With r2SCAN+rVV10, we obtain for bis(ethylcyclopentadienyl)ruthenium adsorbed on a full inhibitor layer of butyl(dimethylamino)dimethylsilane (bound by SiMe2(nBu)(NMe2) + H* → SiC6H15* + C2H7N; 2.1 per nm²), less one molecule per cell, on OH-terminated amorphous SiO2 (4.1 OH nm⁻²) (1.45 nm² periodic slab model) (remark: one patch of a glass that a learned potential made; the slab has a lower form) a shortest distance from the molecule's Ru to the surface's H of 2.60 angstrom, a precursor Ru height relative to the top of the undisturbed layer (highest heavy atom) of -1.7 angstrom and a net Bader charge of the adsorbed molecule of 0.06 e.